Computed values

Calculations on a freestanding sheet of VWS₄ [C2/m, no. 12] (3 layers) with PBE+rVV10L yield a DOS near E_F (about ±0.2 eV) of 0.501 states/eV per atom.